Ti4GeSi7 (P-1), at 300 K; r2SCAN; frequency below which heat is carried (50%): 105 cm-1; frequency below which heat is carried (90%): 270 cm-1
BaMn$_{3}$(P$_{2}$O$_{7}$)$_{2}$ (No. 14), T = 600 K; r2SCAN+U; frequency below which heat is carried (50%): 51 cm-1; frequency below which heat is carried (90%): 196 cm-1